Simulation summary

[r2SCAN meta-GGA] NdNiGe3 in I4mm: K_0 = 101 GPa
[r²SCAN+rVV10] tetragonal Cs₃K₂Mg₄F₁₃ in I4/mmm: shear modulus G = 33 GPa, E = 84 GPa
[r2SCAN meta-GGA] hexagonal Mg₂Sn₃O₈ in P6₃mc, (10-10) face: γ_surf = 1.46 J/m^2
[r²SCAN+rVV10] orthorhombic Ge₃SeS₂ in Pnma: surface energy weighted by Wulff facet area fractions = 0.35 J/m^2, dominant facet family's share of the equilibrium crystal shape (ECS) area = 31 %, ECS flatness = 1.14, elongation of the crystal's equilibrium form = 1.06, sphericity of the equilibrium crystal shape = 0.90, formation energy E_f of 5 nm NPs = -0.194 eV per atom